Computed values

crystal, space group, system, theory, remark, result
Ag2Hg2GaAsSe6, "Cm, monoclinic", -, r2SCAN, -, energy of formation -0.3 eV per atom
K5TeSe2, "I4/m, tetragonal", -, "r2SCAN with independent particles and HSE06's gap, at long wavelengths", -, long-wave birefringence by independent particles 0.658; long-wave refractive index by independent particles 2.18
ZnNi3O4, "Pm-3m, cubic", "temperature: 300, grain: 20", r2SCAN+U, without scattering by spins, lattice thermal conductivity in its best direction at 300 K by the Boltzmann equation in r2SCAN+U 28.42 W/(m K); mean lattice thermal conductivity with one isotope of each element at 300 K by the Boltzmann equation in r2SCAN+U 29.06 W/(m K); lattice thermal conductivity along a at 300 K by the Boltzmann equation in r2SCAN+U 28.42 W/(m K); lattice thermal conductivity along b at 300 K by the Boltzmann equation in r2SCAN+U 28.42 W/(m K); lattice thermal conductivity along c at 300 K by the Boltzmann equation in r2SCAN+U 28.42 W/(m K)
BaHg3Ti4O12, Im-3, -, r2SCAN, -, volume 12 Å³ per atom
Cs6ZnTl6Ge6(1 1 0) slab, "Pa-3, cubic", -, r2SCAN, -, surface energy 0.2 J/m²
GeSe2, "I41/a, tetragonal", -, r2SCAN+rVV10, -, net moment 0.0 μB per atom
TaWSi4, "F222, orthorhombic", -, r2SCANh, -, energy of formation -0.3 eV per atom
Mg2BeSi3P6(1 1 0) slab, "I-42d, tetragonal", -, r2SCAN, -, ionization potential 5.6 eV
Mg5Hg3, "P63/mcm, hexagonal", -, "r2SCAN, for the best-conducting or the mean polarisation", -, energy of the lowest plasmon for the best-conducting or the mean polarisation 10.13 eV
Au3Sn4, "R-3m, rhombohedral", -, r2SCAN, -, density 10.54 g/cm³; energy above competing phases 21 meV/atom; cohesive energy 3.39 eV/atom; states at Fermi level 0.34 per eV per atom
MgHf2CoNi2Sb3, "P3m1, trigonal", "gap: HSE06, wavelength: 365, period: 100, width: 30, height: 200", "r2SCAN with the gap of HSE06, with independent particles", -, film's refractive index n at 365 nm 3.90; film's extinction coefficient k at 365 nm 2.43
ScZrN2, "P-3m1, trigonal", -, r2SCAN, -, density 5.82 g/cm³; energy above competing phases 30 meV/atom; cohesive energy 6.90 eV/atom; states at Fermi level 0.24 per eV per atom
SrHoNiH5, "P21/c, monoclinic", -, r2SCAN, 4f moments left out, net moment 0.0 μB per atom
Mn5Ni, "Amm2, orthorhombic", -, r2SCAN, -, shear modulus 58 GPa; Young's modulus 144 GPa
Ta3Os(1 0 0) slab, "Pm-3n, cubic", -, r2SCAN, -, surface energy 3.2 J/m²
full-Heusler ScPd2Sn, -, -, r2SCAN+rVV10, -, bulk modulus 143 GPa